## As$_4$Se$_3$S$_3$, two-dimensional (2D) nanosheet, uniaxial strain of +2% parallel to the shortest primitive vector
DFT (PBE) results
hole mass (harmonic mean over directions): 0.589 m_e

## Li$_7$VAs$_4$ [C2/c]
DFT (PBEsol) results
hole mass (harmonic mean over directions): 1.130 m_e

## Hf$_3$ZrO$_8$ [P-42m]
DFT (PBE) results
remark: doubtful
hole mass (harmonic mean over directions): 1.276 m_e

## Hf2Zr3S7Se3 [P3m1]
GLLB-SC results
hole mass (harmonic mean over directions): 0.401 m_e

## rhombohedral BiAlO$_3$, -0.75% isotropic strain within the (0001) plane
DFT-LDA results
remark: doubtful
hole mass (harmonic mean over directions): 2.044 m_e

## ZnSiN$_2$ [P3m1]
DFT (PBE) results
hole mass (harmonic mean over directions): 0.589 m_e
shear modulus (Hill average): 91.43 GPa
Young's modulus (Hill average): 231.9 GPa
elastic constant C11: 299.4 GPa
elastic constant C12: 113.1 GPa

## In$_3$PAs$_2$ [I-4m2]
r2SCAN meta-GGA results
hole mass (harmonic mean over directions): 0.077 m_e

## Sn$_3$GeO$_8$ [C2/m]
DFT (PBE) results
hole mass (harmonic mean over directions): 1.502 m_e

## CdZn4Se5 [I-4m2], -2% biaxial strain in the (100) plane
PBE+D3 results
hole mass (harmonic mean over directions): 0.228 m_e
energy relative to the unstrained cell: 6.587 meV/atom
mean in-plane stress, positive in tension: -2.182 GPa

## Ga3ScO6 [R3]
DFT (PBE) results
hole mass (harmonic mean over directions): 1.861 m_e

## HfSSe [R3m], +2% uniaxial deformation along [1-100]
DFT (PBE) results
hole mass (harmonic mean over directions): 0.353 m_e
energy relative to the unstrained cell: 1.803 meV/atom
uniaxial stress, positive in tension: 1.365 GPa

## InAlPAs [R3m]
DFT-LDA results
hole mass (harmonic mean over directions): 0.136 m_e

## B$_6$Sb [R-3m]
r2SCAN meta-GGA results
hole mass (harmonic mean over directions): 0.495 m_e

## InSe, sheet, +4.8% biaxial strain in its plane
rSCAN results
remark: doubtful
hole mass (harmonic mean over directions): 1.839 m_e

## CsAlSeTe [Fmmm], -1.5% uniaxial deformation along [010]
optB88-vdW results
hole mass (harmonic mean over directions): 0.560 m_e
energy relative to the unstrained cell: 0.602 meV/atom
uniaxial stress, positive in tension: -0.383 GPa

## Lu2YSc3O9 [P3m1], -3% biaxial strain in the (0001) plane
DFT (PBEsol) results
hole mass (harmonic mean over directions): 0.922 m_e
energy relative to the unstrained cell: 21.71 meV/atom
mean in-plane stress, positive in tension: -9.768 GPa